First-principles data

| Formula | Space group | System | Theory | Result |
|---|---|---|---|---|
| tantalum-doped WS2 with a dopant concentration of 10^20.6 cm⁻³, grown at 950 °C and anion share 0.3 | - | - | r²SCAN | log₁₀ of the hole density in cm⁻³ 20.60; thermodynamic supersaturation -0.0864 eV |
| TiCl2F2 | I4/mmm, no. 139 | - | HSE06 | computed band gap 2.6 eV |
| Hf5CuSn3 | P6_3/mcm, no. 193 | - | r2SCAN | computed band gap 0.0 eV |
| ZnTe with 1% ZnSe, doped with 10^19.93 cm⁻³ P and 10^19.3 cm⁻³ Cl, grown at 1000 °C with anion share 0.32 | - | - | HSE (33% exact exchange) with Kumagai-Oba correction | E_A − E_V 0.0482 eV |
| Cs4NaGdO4 | I222 | - | r2SCAN | density ρ 5.21 g/cm^3; cohesive energy per atom 3.73 eV per atom |
| antiferrodistortive strontium titanate | - | ion: Cu, by: interstitial | the learned potential PET-MAD (on structures that it relaxed and DFT didn't) | Cu interstitial migration barrier (MLIP) 1.30 eV; MLIP copper interstitial migration energy for three-dimensional diffusion 1.30 eV |
| Co3Si (111) | Pm-3m, no. 221 | - | PBE | work function Φ 4.9 eV |
| Pb5Sn4Te10 (20-3) | C2/m, no. 12 | - | r2SCAN | surface energy σ 0.3 J m-2 |